First-principles data

At the r2SCAN level, InScO3 in No. 8 shows a calculated smallest direct gap of 3.158 eV.
According to PBE0@PBE, ordered In0.5Al0.5N in No. 187 has a calculated smallest direct gap of 3.230 eV. When In0.5Al0.5N (alloy, wurtzite, P63mc) is measured, the optical gap is 2.56 eV (film, sputtered on sapphire, degenerate n-type 10^20-10^21 cm-3, Burstein-Moss shifted).
At the PBE0@PBE level, ZrSi2O6 in No. 21 (+1.2% biaxial strain in the (001) plane) shows a calculated smallest direct gap of 7.772 eV.
According to PBEsol, InYN2 in No. 129 has a calculated smallest direct gap of 0.729 eV.